First-principles data

According to LAK ΔSCF on r2SCAN geometries, a Hf atom (bonded to 5 O at 1.88 to 2.15 Å; bonded to the added O; 3.4 Å into the amorphous HfO2 from the electrode's outer plane) at interstitial O (4.3 Å into the amorphous HfO2 from the electrode's outer plane) in a stack of amorphous HfO2 film with TiN(001) top and bottom electrodes and 5.2 × 10¹⁴ cm⁻² of extra oxygen (remark: atoms' shifts narrowly missed their lab check; one small model of the interface; the stack has a lower, rebuilt form; includes a wider rearrangement of the stack; atoms move off their sites; the oxide's binding energies are probably too high) has a Fermi-referenced Hf 4f binding energy of the solid minus the vacuum-referenced value for HfF4 gas of -9.30 eV.